Rh3ZnTe6 (P-31m), (0001) facet by RPBE → CH3 adsorption energy using the revised PBE functional of Hammer, Hansen and Nørskov 0.57 eV